First-principles data

* 4H-silicon carbide [P6_3mc], defect pair of a Cl-on-C substitution and a vanadium-on-Si substitution, 4H polytype, charge +3, spin 1/2, on the quasi-cubic site of C and the quasi-cubic site of Si, about Cs symmetry, nucleus: Cl with 3 Si at 2.30 to 2.31 Å and 1 V at 2.47 Å, part of the defect, 2.47 Å from the atom with the most spin: PBEsol on HSE06 geometries (remark: the isotropic part lacks core polarization; in a test radical the isotropic part was over 25% off the all-electron value) a_iso(³⁵Cl) -3.73 MHz, A_aniso(³⁵Cl) (A∥ = A_iso + 2A_aniso) -0.51 MHz